We ran PBE on the (10-10) surface of ZrRe2 (space group P63/mmc) (9.2 Å film) and found that its calculated band gap is 0.0 eV. Experimentally, bulk ZrRe2 (C14, P63/mmc) has a band gap of 0 eV (a metal, no gap).
When B substituting for C in Si2CO6 (space group C2) (25% B) is calculated with LDA, the net spin moment of the cell is 0.946 μB and the largest spin moment on one atom is 0.124 μB.
We ran r2SCAN on the (110) TiWRu₂ surface (space group P4/mmm) (film 12.5 angstroms in thickness) (remark: doubtful: it includes the strain energy of another functional's geometry) and found that its surface energy is 2.6 J/m².
We ran PBE on V_O⁰ (2-fold site) in La₂Si₃O₉ (space group P6₃/m) (28-atom supercell, referenced to the pure elements) (remark: doubtful: it includes the strain energy of another functional's geometry) and found that its formation energy is 4.7 eV.
When the (100) Re₂RuPtSi₂ surface (space group Pmn2₁) (film 3.9 angstroms in thickness) is calculated with PBEsol, the mean distance to the nearest neighbour is 2.393 Å, the distance between the film's outermost nuclei is 2.875 Å and the shortest distance between two atoms is 2.310 Å.
When Cd substituting for Al in delafossite CuAlO2 (space group R-3m) (1 in 7) is calculated with HSE06, the calculated widest gap near the Fermi level is 2.543 eV, the calculated gap between filled and empty levels is 0.000 eV, the net spin moment of the cell is 1 μB and the largest spin moment on one atom is 0.181 μB.
When Ni₂Ge (space group P6₃/mmc) is calculated with revPBE, the density of states within about 0.2 eV of the Fermi level is 0.669 states/eV per atom.
We ran PBEsol on a 2D form of tetragonal FeTe (space group P4/nmm) (N = 2 layers) and found that its density of states within about 0.2 eV of the Fermi level is 0.711 states/eV per atom, its spin polarisation near the Fermi level is 8.01 % and its largest spin moment on one atom is 1.981 μB.
We ran LAK on In₂ScGaAl₂N₆ (space group Cm) (remark: doubtful: it includes the strain energy of another functional's geometry) and found that its energy of mixing from InGaAlN3 and InScAlN3 in the Cm structure is 5.904 meV/atom.
When the (110) surface of BSb (space group F-43m) (7.5 Å film) is calculated with PBEsol, the calculated smallest direct gap is 0.979 eV.
We ran PBE on the (112̄0) ordered Ga₀.₅Al₀.₅N surface (space group P3m1) (film 9.5 angstroms in thickness) and found that its mean distance to the nearest neighbour is 1.877 Å, its distance between the film's outermost nuclei is 8.061 Å and its shortest distance between two atoms is 1.804 Å.
When In_Sn (site 1 of 2) in ordered Cd₀.₅Zn₀.₅SnO₃ (space group R3) (1 out of 8) is calculated with AM05 (remark: doubtful), the net spin moment of the cell is 0.001 μB and the largest spin moment on one atom is 0.000 μB.
When As_C (site 6 of 6) in TiSiC₂ (space group P3m1) (1 out of 24) is calculated with HSE06+D3(BJ), the calculated widest gap near the Fermi level is 1.035 eV and the calculated gap between filled and empty levels is 0.000 eV.
We ran PBEsol on O_N (next to 3 Ga and 3 Sc) in ScInGaN₃ (space group P3m1) (x_O = 8.33%) and found that its lattice constant a is 3.160 Å, its lattice constant c is 7.709 Å, its mean distance from the doped site to its 6 nearest neighbours is 2.257 Å and its change in volume per atom is 0.715 %.
We ran PBE on Fe substituting for Zn in wurtzite ZnS (space group P63mc) (5.56% Fe) and found that its net spin moment of the cell is 4 μB and its largest spin moment on one atom is 3.265 μB.
When Cd_In (site 1 of 2) in InGa₂N₃ (space group P3m1) (1 out of 6) is calculated with PBEsol+D3 (remark: doubtful: it includes the strain energy of another functional's geometry), the substitution energy is 2.0 eV.
We ran PBE on LuTaO4 (space group P2/c) and found that its calculated widest gap near the Fermi level is 4.348 eV and its calculated gap between filled and empty levels is 4.348 eV.
We ran RPBE on KVH3 (space group Pm-3m) and found that its largest spin moment on one atom is 2.540 μB.
When the (101̄0) ThRhAl surface (space group P6̄2m) (film 12.3 angstroms in thickness) is calculated with r²SCAN+SOC (remark: doubtful: it includes the strain energy of another functional's geometry), the surface energy is 1.6 J/m².
We ran PBE on RuCoPdNiSi₈ (space group Cm) and found that its volume is 15 Å³ per atom.
When spinel ZnFe₂O₄ (space group Fd3̄m) is calculated with rSCAN (remark: not the ground state), the largest spin moment on one atom is 4.132 μB. In the lab, it shows an ordered moment of 4 μB (spinel, for Fe, extrapolated to 0 K).
When LiAuSn (space group P63/mmc) is calculated with AM05, the density of states within about 0.4 eV of the Fermi level is 0.278 states/eV per atom.
When V_Zr⁰ (site 3 of 4) in ZrSnC₂ (space group P3m1) (supercell of 48 atoms) is calculated with PBE, the mean outward shift of the defect site's first shell of neighbours is 0.390 Å and the largest shift of a host atom is 0.841 Å.
When Li₃PSe₄ (space group I4̄2m) is calculated with PBE+D3(BJ), the calculated widest gap near the Fermi level is 1.922 eV and the calculated gap between filled and empty levels is 1.922 eV.